Computed values

Within r2SCAN+rVV10, the short-circuited TiN(111)/Pca2_1-Hf0.5Zr0.5O2(001)/TiN(111) heterostructure with each electrode terminated by its Ti plane (8 cation planes thick, ordered alloy, rock-salt TiN strained to fit the film, abrupt single-domain model, polarization counted from cubic fluorite, with V in place of all the outermost cations and 1/2 O added for each outermost cation at its top interface, polarized away from the top interface, at the interface that the polarization points toward) (remark: not checked against measurements; some inner layers became distorted; the film reconstructed here) is found to have an areal density of contacts from the film's O to the electrode's Ti of 22.7 per nm², a shortest length of contacts from the film's O to the electrode's Ti of 2.08 Å, a mean length of contacts from the film's O to the electrode's Ti of 2.18 Å, an areal density of contacts from the film's Hf to the electrode's Ti of 11.4 per nm², a shortest length of contacts from the film's Hf to the electrode's Ti of 2.88 Å and a mean length of contacts from the film's Hf to the electrode's Ti of 3.21 Å.